HSE06-D3(BJ)//r2SCAN+rVV10 run on hydroxylated α-Al2O3(0001), with 15.3 bridging OH per nm², reaction O-H* + PCl3 → O-PCl2* + HCl (first ligand exchange), 1.37 nm² cell (remark: r2SCAN+rVV10 missed its lab check on barriers) finished: E_act (adsorbed reactants → TS) = 0.80 eV, TS energy relative to isolated reactants = 0.11 eV, reverse barrier height measured from the adsorbed product state = 1.35 eV, overall kinetic barrier (largest E_later − E_earlier over all pairs of states, counting desorption) = 0.80 eV
r2SCAN+rVV10 run on clean Si(111)-(2×2) adatom reconstruction, reaction GeH3SiH3(g) → GeH2SiH3* + H* (dissociative adsorption; GeH2SiH3 goes to the Si adatom and H to the Si rest atom) at an adatom and the nearest rest atom (bare Si and bare Si), surface supercell of 1.54 nm² (remark: this method missed its lab check on barriers) finished: barrier height referenced to the adsorbed state = 0.33 eV, ETS relative to separated reactants = -0.02 eV, barrier for the reverse reaction = 2.11 eV, Ea,overall (largest energy increase from any state to a later one) = 0.33 eV
rev-vdW-DF2//r2SCAN+rVV10 run on F-covered amorphous SiO2 (4.1 F atoms/nm²), etch step (*O)3SiF + Cl(g) → (*O)2SiClF + *O• (Cl• breaking the Si-O back bond, from the Si side), four-coordinate silicon site, initial bond distances 1.56 Å to fluorine and 1.61, 1.62 and 1.63 Å to oxygen, 1.45 nm² cell (remark: r2SCAN+rVV10 missed its lab check on barriers; one patch of a glass that a learned potential made; one site of one small amorphous model; semilocal DFT tends to lower or remove radicals' barriers; the surface is metastable, as it has a lower form) finished: E(TS) − E(adsorbed state) = 1.02 eV, reverse activation barrier, Ea,rev = 0.25 eV, Ea,overall (largest rise from any state to a later one) = 1.02 eV
HSE06-D3(BJ)//r2SCAN+rVV10 with a ωB97M-V cluster correction run on β-Si3N4(0001) with 6.0 OH and 6.0 NH per nm², etch step (*N)2(*NH)SiF + HF(g) + HF(g) → (*N)(*NH)SiF2 + *NH + HF(g) (HF breaking the Si-N back bond (to *N), with a second HF as the proton's relay), 1.50 nm² cell (remark: r2SCAN+rVV10 missed its lab check on barriers; the surface is metastable, as it has a lower form) finished: E_act (adsorbed reactants → TS) = 1.31 eV
rev-vdW-DF2//r2SCAN+rVV10 run on Ge(111), with one H on each top Ge atom, etch step (*Ge)SiH2Cl + HF(g) → *GeH + SiH2ClF(g) (HF breaking the last Si-Ge back bond), 1.25 nm² cell (remark: r2SCAN+rVV10 missed its lab check on barriers) finished: E_act (adsorbed reactants → TS) = 1.44 eV, TS energy relative to isolated reactants = 1.21 eV, activation energy of the reverse reaction starting from the adsorbed products = 2.23 eV
rev-vdW-DF2//r2SCAN+rVV10 run on clean InN(11-20), reaction NH3(g) → NH2* + H* (dissociative adsorption; NH2 goes to the In atom and H to the N atom) at two bonded surface atoms (bare In and bare N), 1.40 nm² cell (remark: r2SCAN+rVV10 missed its lab check on barriers) finished: barrier height referenced to the adsorbed state = 1.20 eV, ETS relative to separated reactants = -0.21 eV, barrier for the reverse reaction = 0.98 eV
RPBE//r2SCAN+rVV10 run on clean InP(110), etch step *InCl + Cl2(g) → *InCl-Cl + Cl (on 1 P), where Cl is shared with In (Cl2 splitting its Cl-Cl bond; once the site has reacted with 1 Cl2), cell area 1.47 nm² (remark: not checked against measurements; a barrierless path may exist; a higher saddle may lie on the way; a lower path may exist; the saddle covers only a later part of the step) finished: Ea from the initial state of the path = 0.66 eV, transition state energy with respect to the separated reactants = -1.49 eV
rev-vdW-DF2 on r2SCAN+rVV10 geometries run on amorphous SrTiO3, reaction Ti-O + NH3 → Ti-NH2 + H-O of one molecule with one Ti-O bond, at one 1.77 Å bond picked for a low transition state, with the attacked Ti bonded to 5 O, and the leaving O to 1 Ti and 3 Sr at angles of 91°, 100° and 147° to the bond (remark: barely checked against measurements; a learned potential made the glass; other bonds change too; probably about 0.2 eV too low, to judge by coupled cluster on molecules; the search is unsure in glasses with a metal; includes the molecule's move from another atom, where it may react more easily; the attacked bond doesn't fully break) finished: ETS − E(lowest state of the molecule beside the bond) = 0.31 eV
rev-vdW-DF2//r2SCAN+rVV10 run on clean MgO(100) surface, etch step CF4(g) → CF3 (on 1 Mg and 1 O) + F (on 1 Mg), with the surface's Mg-O parted (CF4 breaking its C-F bond), in-plane cell area of 1.41 nm² (remark: not checked against measurements; a lower path may exist) finished: E_act (adsorbed reactants → TS) = 2.11 eV, TS energy relative to isolated reactants = 1.93 eV, reverse activation barrier = 2.40 eV, overall activation barrier ΔE‡ (largest uphill difference between any state and a subsequent one) = 2.11 eV
HSE06-D3(BJ)//r2SCAN+rVV10 run on fluorinated hexagonal wurtzite (P6_3mc) ZnO(10-10) with 11.9 F/nm², ligand transfer F* + Si(CH3)3(OCH3) → OCH3* + SiF(CH3)3, which hands OCH3 to a top Zn atom (originally bonded to 4 F and 1 O), cell area 1.34 nm² (remark: r2SCAN+rVV10 missed its lab check on barriers; a higher saddle may lie on the way; the surface is metastable, as it has a lower form) finished: E(TS) − E(adsorbed state) = 0.66 eV, transition state energy with respect to the separated reactants = -0.13 eV, activation energy of the reverse reaction, measured from the adsorbed products = 0.94 eV, overall barrier height with desorption, max(Ej − Ei) for state j after state i = 0.66 eV
HSE06-D3(BJ)//r2SCAN+rVV10 run on Si(110) surface with all other surface sites capped by H, reaction F* + H* → HF(g) (recombinative desorption) at two top atoms that face each other across a trough (Si-F and Ge-H), surface supercell of 1.25 nm² (remark: r2SCAN+rVV10 missed its lab check on barriers; the saddle may be that of another motion) finished: ΔE‡ = 2.78 eV, reverse reaction barrier relative to the adsorbed product state = 0.00 eV, overall kinetic barrier for reaction and desorption (largest cumulative climb between any state and a later one) = 2.90 eV
r2SCAN+rVV10 run on 4H-SiC(0001) with a monolayer of H (one on each outermost Si atom), etch step (*C)3Si• + CH3F(g) → (*C)3SiF + CH3(g) (the dangling bond taking F from CH3F), in-plane cell area of 0.98 nm² (remark: this method missed its lab check on barriers; a barrierless path may exist; on the hexagonally stacked one of this polytype's two terraces; semilocal DFT tends to lower or remove radicals' barriers) finished: E_act (adsorbed reactants → TS) = 0.57 eV, TS energy relative to isolated reactants = 0.44 eV, activation energy of the reverse reaction starting from the adsorbed products = 2.41 eV